- AgAlTeSe [I2_12_12_1, orthorhombic]: BLYP (remark: doubtful) ⟨ε_∞⟩ 7.644, long-wavelength index of refraction (isotropic average) 2.765
- CuGaSe2 (copper gallium diselenide) [I-42m, tetragonal]: GGA-PBEsol ⟨ε_∞⟩ 8.247, long-wavelength index of refraction (isotropic average) 2.872; vs expt.: CuGaSe2 (I-42d): electronic permittivity = 7.3 (298 K, from refractive index squared); CuGaSe2 (chalcopyrite, I-42d): refractive index = 2.8